compound, symmetry, case, method, remark, result
Ge4Se3S, P-1, "Sn on S's site, an ordered alloy", DD-RSH-CAM, -, ε(0/+2) − E_v 0.36 eV; E_c − ε(0/+2) 1.05 eV
wurtzite ZnO with Li on 4.17% of the cation sites and compensating vacancies on 2.08% of the O sites, -, "stress-free, one quasi-random Zn46Li2O47 cell", r2SCAN+rVV10, not checked against measurements, thickness-mode electromechanical coupling coefficient kt² 8.9 %
dissociation of adsorbed SiH2I2 into SiH2I* and I* on Si-terminated CoSi2(111) bearing 1.8 PF3 per nm², -, slab area 1.12 × 10⁻¹⁴ cm² per cell, RPBE//rev-vdW-DF2, -, "E_a,rev (from separately adsorbed products) 1.49 eV; transition-state destabilization relative to the clean surface, both energies referenced to the gas (positive = less stable) 0.09 eV"
F-43m phase of GaP with C-for-P substitution at 6.25% of the P positions (doping level 1.5×10²¹ cm⁻³), -, "periodic neutral impurities, r2SCAN lattice of the undoped host, spin-orbit coupling neglected", r2SCAN, not checked against measurements, "VBM shift upon doping, with host-core alignment 0.078 eV; spectral weight retained by the valence band edge 98 %; C contribution to the valence band maximum 4.4 %; CBM energy of the doped crystal relative to the pristine CBM, after alignment at the host cores 0.086 eV; unfolded spectral weight of the conduction band minimum 96 %; percentage contribution of carbon to the conduction band minimum (CBM) 0.8 %"
the reaction Hf(CH3)2* + H* → Hf(CH3)* + CH4* on Hf/N-terminated HfN(100), -, -, harmonic transition-state theory on rev-vdW-DF2, "this method missed its lab check on barriers; only an estimate, as no saddle converged", "log10 of the forward rate constant in s⁻¹ at 200 °C, per site at unit coverages -0.3; log10 of the forward rate constant in s⁻¹ at 300 °C, per site at unit coverages 2.4; log10 of the forward rate constant in s⁻¹ at 400 °C, per site at unit coverages 4.2; log10 of the reverse rate coefficient in s⁻¹ per surface site at 300 °C, for unit coverages of the reacting species 11.9"
"an SnS-type monolayer of Si2SSe (Si and S above, Si and Se below)", -, uniform polarization reversal at fixed lattice, r2SCAN, "not checked against measurements; the gap closes away from the polar form, so it's sensitive to the k-mesh", FE switching barrier height 961.85 meV per 4-atom cell
ordered Hf0.5Zr0.5O2, Pc, "Si_Hf–V_O, polar orthorhombic phase, Hf and Zr in alternate (001) planes, charge +1, spin 1/2, on the O site with 2 Hf and 2 Zr at a mean 2.19 Å, about C1 symmetry, nucleus: O with 2 Hf at 2.14 to 2.20 Å and 2 Zr at 2.15 to 2.26 Å, 2.2 Å from the atom with the most spin", r2SCAN on HSE06 geometries, this charge is never the stable one, quadrupolar coupling constant χ of oxygen-17 -1.30 MHz; Voronoi spin population of the atom 0.057 electrons
"(Sc, W) co-doped rutile TiO2 with 2 Sc and 1 W on Ti sites in 16 formula units", -, "lowest-energy configuration found, relaxed to zero stress, space group Cm, parent rutile axes with a ≤ b", PBEsol, the same calculation in PBEsol on the r2SCAN+rVV10 structure missed its lab check; the rutile cell can't hold a distortion that may lower it, high-frequency dielectric constant along a 6.80; high-frequency dielectric constant along b 6.80; electronic (ion-clamped) permittivity along c 7.92
"thermal ALD of TiSi2 with TiI4 precursor followed by SiH3CH3 co-reactant on TiSi2(021) (C49 phase, Si termination, a < c < b)", -, "doses: 10 Pa for 2 s then 100 Pa for 10 s, with 5 s purges", a mean-field microkinetic model on RPBE//rev-vdW-DF2 (worse than guessing on published processes), "this model missed its lab check; saturation is unsure, as dense layers rebuild the surface; no growth of TiSi2; that may be false, as this functional puts deposition too far uphill", net growth per cycle (GPC) of Si at 100 °C 0.00 atoms/nm²; net growth per cycle (GPC) of Ti at 100 °C 0.00 atoms/nm²; net growth per cycle (GPC) of Si at 200 °C 0.00 atoms/nm²; net growth per cycle (GPC) of Ti at 200 °C -0.013 atoms/nm²; net growth per cycle (GPC) of Si at 300 °C -0.057 atoms/nm²; net growth per cycle (GPC) of Ti at 300 °C -0.028 atoms/nm²
α-cristobalite SiO2(101) surface with 4.9 single silanol groups/nm², -, "reaction O-GaEt2* + H2O2 → O-GaEt(OEt)* + H2O (oxidant's insertion; following O-H* + GaEt3 → O-GaEt2* + C2H6; the grafted Ga is bonded to one O and one OH of the surface), simulation box cross-sectional area: 1.63 nm2", r2SCAN+rVV10, not checked against measurements; a higher saddle may lie on the way; the saddle covers only a later part of the step; the saddle covers only part of the step, reverse activation energy relative to the adsorbed products 0.11 eV
ferroelectric Pca2_1 Hf0.5Zr0.5O2(001) film sandwiched between Mo(110) electrodes under short-circuit conditions, -, "8 cation planes thick, ordered alloy, bcc Mo strained to fit the film, abrupt single-domain model, polarization counted from cubic fluorite, with Ti in place of the metal of the electrode's first plane at its top interface, at the top electrode", PBEsol with a finer k-mesh on r2SCAN+rVV10 geometries, "the same calculation in r2SCAN+rVV10 missed its lab check; a band edge is near the Fermi level in r2SCAN+rVV10, so carriers may spill into the film; electrons in the film probably pin an interface's barrier; includes any change in the interface's bonding", ferroelectric modulation of the electron barrier height (polarisation away from minus towards the electrode) 0.62 eV
CO2 adsorbed on Si-terminated tetragonal WSi2(112) precovered with 12.9 O per nm², -, 1.24 nm² cell, r2SCAN+rVV10//rev-vdW-DF2, "the same calculation in rev-vdW-DF2 missed its lab check on clean surfaces; the surface itself rearranges; the layer rearranges into a higher form than its reference, and a lower one may exist; may include a further rebuilding of the surface", adsorption energy ΔE_ads (exothermic negative) -1.21 eV; ΔE_ads relative to the clean surface (positive = weaker adsorption) -0.09 eV
bare GaN(10-10) surface, -, "C atom (bonded to H and 2 C, and to Ga of the surface) of intact adsorbed hexafluoroacetylacetone (enol), θ = 1.01 nm⁻²", PBEsol ΔSCF on r2SCAN+rVV10 geometries, "its lab check passed, but had no case like this; at best metastable, as a reacted form is lower", "C 1s core-level binding energy (CLBE, from the surface's pre-adsorption vacuum level, aligned to one measured peak) 289.73 eV"
bare β-Ga2O3(010), -, "Cl atom (in Cl3Hf; bonded to Hf, and to Ga of the surface; one of 2 alike) of reacted HfCl4 (split into Cl3Hf (on Ga and O) and Cl (on Ga)), coverage 0.73 per nm²", PBEsol ΔSCF on r2SCAN+rVV10 geometries, "not checked against measurements; the surface is metastable, as it has a lower form; other products may be lower", Cl 2p3/2 core-electron binding energy shift (ΔCEBE) relative to Cl bound to Hf in an isolated HfCl4 molecule -1.43 eV
Al2O3 on 4H-SiC(0001), -, Si atom (bonded to 4 C at 1.86 to 1.91 Å; 3.6 Å from the defect's centre; 3.3 Å into the 4H-SiC from the interface at the Si face (0001) of 4H-SiC) at interstitial H (charge -1; 5.2 Å into the 4H-SiC from the interface at the Si face (0001) of 4H-SiC) in a stack, r2SCAN ΔSCF on HSE06 geometries, atoms' shifts narrowly missed their lab check; one small model of the interface; the frozen core made Si's shifts 12% too large in test molecules, Si 2p binding energy shift with respect to the same atom without the defect -0.41 eV
wurtzite AlN, -, "Si_Al–V_Al, total spin moment of 2 μB in the 0 charge state and 1 μB in the -1 charge state", HISS, such values missed their lab check, full width at half maximum of the emission band at 0 K for electron capture at charge 0 0.60 eV; emission linewidth at 0 K for hole capture by the -1 charge state 0.58 eV
reaction Ru(dmpd)2* → Ru(CH3C(CH2)CHC(CH2)CH2)(dmpd)* + H* on Ru(10-15) precovered with 1.2 dmpd per nm², -, "1.69 nm² cell, dmpd: 2,4-dimethylpentadienyl", harmonic transition-state theory on rev-vdW-DF2, "this method missed its lab check on clean surfaces' barriers; an adsorbed state may be short-lived; may be too fast, as any rise to the separated fragments isn't counted", log10(k_f/s⁻¹) at 200 °C 10.8; log10(k_f/s⁻¹) at 300 °C 11.1; log10(k_f/s⁻¹) at 400 °C 11.3
cubic Y2O3, -, "Ni_Y, charge 0, spin 1/2, on the Y site with 6 O at a mean 2.28 Å, about Ci symmetry, nucleus: O with 3 Y at 2.20 to 2.25 Å and 1 Ni at 2.33 Å, 2.33 Å from the atom with the most spin, mean of 2 alike", r2SCAN on HSE06 geometries, -, quadrupolar coupling constant χ of oxygen-17 -2.75 MHz; Voronoi spin population of the atom 0.084 electrons
4H-SiC, -, "Be_Si–Sc_Si, 4H polytype, charge -2, spin 1/2, on the hexagonal site of Si and the quasi-cubic site of Si, about Cs symmetry, nucleus: C with 2 Si at 1.83 Å, 1 Be at 1.88 Å and 1 Sc at 2.11 Å, with the most spin", PBEsol on HSE06 geometries, -, A_iso(¹³C) 53.0 MHz; b(¹³C) (where A∥ = a + 2b) 44.0 MHz; Voronoi spin population of the atom 0.472 electrons
"aluminum and molybdenum co-doped Hf0.5Zr0.5O2, antipolar orthorhombic phase (Pbca), at 12.5% and 6.25% of cation sites, respectively", -, "zero external stress, random alloy modelled by one Hf13Zr13Al4Mo2O64 SQS", HSE06 on r2SCAN+rVV10 geometries, not checked against measurements, E − E_Pca2_1 47.1 meV per formula unit
otherwise hydrogen-terminated Si(110) surface, -, "band of the bend of SiH bonded to three Si (the lower in wavenumber of 2 such; 2 modes per cell) at the reacting site after the step Ge2H6(g) → GeH3* + GeH3* (at two bonded surface atoms (bare Si and bare Ge)), computational cell 1.3 nm² in area", r2SCAN+rVV10, not checked against measurements; the product may have lower forms, "infrared intensity I_⊥ (per cell, field perpendicular to the surface plane) 1.1 km/mol"
GeSe2 (amorphous), -, "reaction Ge-Se + HCl → Ge-Cl + H-Se of one molecule with one Ge-Se bond, site selected as typical, Ge–Se distance 2.35 Å, first shell of 4 Se for the attacked Ge and 2 Ge for the leaving Se, Ge–Se–Ge = 107°", r2SCAN+rVV10, this method missed its lab check on reaction energies; a learned potential made the glass, product-state energy with the free molecule plus empty glass as the zero of energy (negative = more stable) 0.40 eV
single Co adatom on the Cu_0.75Ga_0.25 top layer of Cu(111), -, -, PBEsol, not checked against measurements; the added element's arrangement is assumed, adatom migration barrier for hopping in the most favorable direction 0.055 eV
gaseous Ga(OAc), -, name: (acetato)gallium, binary-encounter-Bethe (BEB) theory on Hartree-Fock orbitals with an ωB97M-V threshold, this method missed its lab check, maximum total electron ionization cross section σ_max 9.73 Å²
cubic NiSi2, Fm-3m, "vacancy-assisted osmium migration, substitutional on the Ni site, paired with a Ni vacancy, chemical potentials limited by the elemental phases or spontaneous vacancy formation, competing compounds neglected", PBEsol on r2SCAN geometries, the same calculation in r2SCAN missed its lab check; diffusion in real samples may be far faster, "activation energy of diffusion with equilibrium vacancies, Ni-rich 6.80 eV; activation energy of diffusion with equilibrium vacancies, Si-rich 5.45 eV"
cubic RuSi, Pm-3m, "dissolved Mo, rich limits from the elemental reference phases or the onset of spontaneous vacancy formation, neglecting secondary compound phases", r2SCAN, not checked against measurements; this route is in doubt, "Q_int (equilibrium, Ru-rich, from the most stable site) 9.50 eV; Q_int (equilibrium, Si-rich, from the most stable site) 9.77 eV"
iodine transfer to the surface (SiI2* → SiI* + I*) on Si-terminated NbSi2(10-12) with an initial Si adatom density of 15.6 nm⁻², -, slab area 1.53 × 10⁻¹⁴ cm² per cell, optB88-vdW//rev-vdW-DF2, not checked against measurements; the surface itself rearranges; the layer rearranges into a lower form than its reference; an adsorbed state may be short-lived; the layer has a lower arrangement that the search missed; the layer is metastable, reaction energy with each species adsorbed separately -0.47 eV
"thermal ALD of platinum on Pt(111) with Pt(CH3)2(CO)2 as the precursor, followed by O2 and then NH3", -, "doses: 10 Pa for 2 s then 100 Pa for 10 s then 100 Pa for 10 s, with 5 s purges", a mean-field microkinetic model on RPBE//rev-vdW-DF2 (worse than guessing on published processes), "this model missed its lab check; the model has no sink for the precursor's carbon, so any that stays limits growth; no sign that the precursor is stable; saturation is unsure, as dense layers rebuild the surface", high-temperature end of the ALD window for a scan from 50 to 400 °C 400 °C
rhombohedral perovskite AlLaO3, -, "V_Al, total spin moment of 0 μB in the -1 charge state and 1 μB in the -2 charge state", r2SCAN, one charge is never the lowest (negative U); the spin is unsure; from an extrapolated curve; such values missed their lab check, "reorganisation energy λ for q = -1, starting at the q = -2 equilibrium geometry 0.68 eV; reorganisation energy λ for q = -2, starting at the q = -1 equilibrium geometry 4.79 eV"
Ti-N bond breaking by aqueous HF etchant on surface-oxidized Ti nitride (surface cluster model TiF3-NH2), -, "3 additional explicit water molecules, 1 M etchant, pathway in which the metal first binds the incoming group", PBE0-D3(BJ)/SMD//B3LYP-D4, "this method missed its lab check; the metal has fewer neighbors than in many solids, so may react far more easily than its film; the metal may hold too few waters; ωB97M-V's barriers on metals are below measured ones", maximum Gibbs energy rise from the reactants or any minimum to a later transition state at 25 °C 61.0 kJ mol⁻¹; per-bond log10 TST rate (rate in s⁻¹) for 1 M etchant at T = 25 °C 2.1
Re, P63/mmc, Fe on Re's site, RPBE on r2SCAN geometries, -, local magnetic moment on Fe 1.04 μB
zincblende GaAs, -, "S_As–H_i, charge +1, spin 1/2, about C3v symmetry, nucleus: Ga with 4 As at 2.44 to 2.45 Å, 5.86 Å from the atom with the most spin, mean of 3 alike", PBEsol on HSE06 geometries, this charge is never the stable one, Voronoi spin population of the atom 0.006 electrons